First-principles data

MgAgP (space group F-43m, #216) was studied in r2SCAN meta-GGA, where its magnetic moment per atom equals 0.00 Bohr magnetons per atom. TaNbO4 (space group Cmmm, #65) was studied in r2SCAN+rVV10, from the optical spectrum, where its Drude plasma frequency equals 4.73 eV. Within r2SCAN, for the best-conducting or the mean polarisation, HfRe (space group Fd-3m, #227) is found to have a first plasmon energy E_p (best-conducting or mean polarisation) of 14.95 eV. ScGaAl2 (space group P4/mmm) was studied in DFT (PBEsol), where its smallest principal value of the phonon-limited resistivity tensor at 300 K equals 7.55 μΩ-cm, its ρ_max/ρ_min over crystal directions equals 1.13, its phonon-limited electrical resistivity at 77 K from the Ziman formula equals 0.84 μΩ-cm, its temperature coefficient of the phonon-limited resistivity at 300 K equals 0.39 % per K, its electron mean free time in the Drude model at 300 K equals 17.1 fs and its ħω_p (PBEsol) equals 5.91 eV. Within r2SCAN+D4, MoP2Se2 (space group P63/mmc, #194) is found to have a ρ_calc of 5.03 g/cm^3 and an E_compound − E_competing phases of 30 meV per atom. Within r2SCAN meta-GGA, LiRuAl2 (space group P4/mmm) is found to have a computed band-gap energy of 0.00 eV. Within vdW-DF3-opt2, Ti3O5F2 (space group I-4m2) is found to have a V/N of 12.3 Å³ per atom. Within r2SCAN+rVV10 with independent particles and HSE06's gap, where absorption reaches 1 per μm, CdInBr3 (space group Pnma, #62) (remark: by direct transitions alone, 0.57 eV above the indirect gap) is found to have a photon energy at α = 1 × 10⁴ cm⁻¹ of 2.40 eV. Within r2SCAN meta-GGA, LuNbB4 (space group P6/mmm, #191) is found to have a ρ(300 K) for 8 nm × 8 nm wire from r2SCAN of 23.2 μΩ-cm. NiGaGe (space group F-43m, #216) was studied in DFT (PBEsol), where its ΔH_f equals -0.33 eV atom⁻¹. Ba3Ga2Se6 (space group C2/c, #15) was studied in r2SCAN+rVV10, where its ΔH_f equals -1.68 eV atom⁻¹. Nb2FeB2 (space group P4/mbm) was studied in r2SCAN meta-GGA, where its site magnetic moment (max.) equals 2.34 μ_B, its μ_0M_s equals 0.00 T, its unsigned degree of spin polarisation at E_F equals 0.0 % and its energy by which FM order is favored over the best competing order equals -50 meV per magnetic atom.